* Ar at the Σ3 (112)[1-10] symmetric tilt grain boundary of bcc Mo, on the most open Mo site of the GB, 1 solute/0.73 nm²: r2SCAN (remark: this method missed its lab check) E_seg vs. substitutional solute in bulk Mo (E_seg < 0: segregation favored) -0.20 eV